First-principles data

CoIr2 [Cmcm, No. 63]; DFT (r2SCAN); max. atomic-sphere spin moment ms 1.92 μB
EuIrSn2 [Cmcm, No. 63]; DFT (r2SCAN); max. atomic-sphere spin moment ms 6.77 μB